DFT results

1. IrSi [Pnma], Sn on Si's site: DFT (r2SCAN) (remark: not checked against measurements) Sn impurity formation energy, referenced to bulk Sn and bulk Si 1.37 eV
2. HF2⁻-mediated Si–O bond scission in aqueous SiF3-OTi(OH)3 (a molecular model of titanium silicate), plus 3 explicit H2O, etchant conc. 1 M, proceeding associatively: B3LYP-D4/C-PCM (remark: this method missed its lab check; the metal has fewer neighbors than in many solids, so may react far more easily than its film; the metal may hold too few waters; forms with a further bridge, which can be much lower, were left out) rise in G at 25 °C evaluated between the same two points as the ωB97M-V barrier 40.8 kJ mol⁻¹